Computed values

We ran r2SCAN meta-GGA on WH2 (Fm-3m) and found that its ρ is 14.56 g/cc, its energy relative to the most stable decomposition products is 346 meV atom⁻¹, its cohesive energy is 3.87 eV/atom and its electronic density of states at the Fermi level N(EF) is 0.30 per eV per atom.

We ran BEEF-vdW on LaCuCdP2 (P3m1) and found that its ρ is 5.70 g/cc.